Calculated properties

According to ωB97M-V//ωB97X-D3(BJ), the gas-phase dissociation PFBr2⁺ → PBr2⁺ + F (remark: not checked against measurements) has a fragmentation energy at 0 K of 3.50 eV. According to ωB97M-V//ωB97X-D3(BJ), loss of H⁺ from gas-phase GeH₂(NH₂)₂⁺ leaving neutral GeH(NH₂)₂ (remark: not checked against measurements) has a fragmentation energy at 0 K of 8.17 eV. According to ωB97M-V//ωB97X-D3(BJ), the gas-phase dissociation Et2S⁺ → CH3CH2S⁺ (rearranged) + C2H5 (parent molecule: diethyl sulfide) (remark: not checked against measurements) has a fragmentation energy at 0 K of 1.87 eV. At the ωB97M-V//ωB97X-D3(BJ) level, the gas-phase dissociation ZrCl4(NHMe2)⁺ (in loosely held pieces) → ZrCl4⁺ + HNMe2 (remark: not checked against measurements) shows a fragmentation energy at 0 K of 3.49 eV. At the ωB97M-V//ωB97X-D3(BJ) level, the gas-phase dissociation Mo(allyl)(CO)⁺ → Mo(allyl)⁺ + CO (remark: not checked against measurements; a ground state's spin is unsure) shows a fragmentation energy at 0 K of 1.09 eV. According to ωB97M-V//ωB97X-D3(BJ), MnO₂⁻(g) → MnO(g) + O⁻(g) (remark: not checked against measurements; unsure, as CCSD(T) disagrees) has a fragmentation energy at 0 K of 4.93 eV. According to ωB97M-V//ωB97X-D3(BJ), the gas-phase dissociation ZrF(NH2)⁻ → Zr(NH2) + F⁻ (remark: not checked against measurements; a ground state's spin is unsure) has a fragmentation energy at 0 K of 4.08 eV. At the ωB97M-V//ωB97X-D3(BJ) level, SnOI⁻(g) → SnI(g) + O⁻(g) (remark: not checked against measurements) shows a fragmentation energy at 0 K of 5.15 eV. At the ωB97M-V//ωB97X-D3(BJ) level, the gas-phase dissociation Hf(OiPr)3⁺ → Hf(OiPr)2⁺ + OiPr (remark: not checked against measurements) shows a fragmentation energy at 0 K of 5.27 eV. According to ωB97M-V//ωB97X-D3(BJ), the gas-phase dissociation HfMeF2⁻ → HfMeF + F⁻ (remark: not checked against measurements; the spin-orbit correction may lower a closed shell slightly too much) has a fragmentation energy at 0 K of 4.31 eV. At the ωB97M-V//ωB97X-D3(BJ) level, the gas-phase dissociation SnCl2I⁻ → SnClI + Cl⁻ (remark: not checked against measurements) shows a fragmentation energy at 0 K of 2.44 eV. According to ωB97M-V//ωB97X-D3(BJ), loss of Cl⁺ from gas-phase RuClBr₂⁺ leaving neutral RuBr₂ (remark: not checked against measurements; a ground state's spin is unsure) has a fragmentation energy at 0 K of 5.95 eV. At the ωB97M-V//ωB97X-D3(BJ) level, the gas-phase dissociation TaCl3(NEtMe)⁻ → TaCl2(NEtMe)⁻ + Cl (remark: not checked against measurements; a ground state's spin is unsure; spin-contaminated) shows a fragmentation energy at 0 K of 4.92 eV. According to ωB97M-V//ωB97X-D3(BJ), removal of one neutral oxygen atom from RhOCl⁺ in vacuum to leave RhCl⁺ (remark: not checked against measurements; unsure, as CCSD(T) disagrees; a ground state's spin is unsure) has a fragmentation energy at 0 K of 2.52 eV. At the ωB97M-V//ωB97X-D3(BJ) level, the gas-phase dissociation InMe2(nBu)⁺ → InMe(nBu)⁺ + CH3 (remark: not checked against measurements) shows a fragmentation energy at 0 K of 0.78 eV. According to ωB97M-V//ωB97X-D3(BJ), loss of F⁺ from gas-phase Si(SiH₃)F₃⁺ leaving neutral Si(SiH₃)F₂ (remark: not checked against measurements) has a fragmentation energy at 0 K of 13.66 eV.